Computed values

- 4H-SiC (P63mc) with a substitutional Cd concentration of 1.3×10²¹/cm³ (2.78% of Si lattice sites), charge-neutral periodic doping, hexagonal site bonded to 4 carbon atoms, cell fixed to the undoped r2SCAN lattice, dopant site symmetry 3m, no spin-orbit interaction: HSE06 on r2SCAN geometries (remark: not checked against measurements; another form is close in energy, and other methods may prefer it; the valence band edge is ill-defined) doping-induced energy shift of the lowest VBM sublevel, majority spin -0.247 eV, spectral weight carried by the lowest level split from the top of the valence band, for majority spin 55 %, doping-induced shift of the second-lowest level of the split valence band edge (majority spin) 0.311 eV, majority-spin spectral weight of the second-lowest VBM sublevel 39 %
- cubic BN (F-43m) with a 6.25% C fraction on the N sublattice (5.3×10²¹ cm⁻³), periodic dopants in the neutral charge state, lattice vectors of the r2SCAN-relaxed undoped host, spin-orbit effects omitted: r2SCAN meta-GGA (remark: not checked against measurements) doping-induced shift of the lowest sublevel of the split valence band edge -1.237 eV, spectral weight (SW) of the lowest of the levels split from the top of the valence band 14 %, doping-induced shift of the second-lowest sublevel of the split valence band edge 0.558 eV, second-lowest-sublevel spectral weight of the split valence band edge Ev 85 %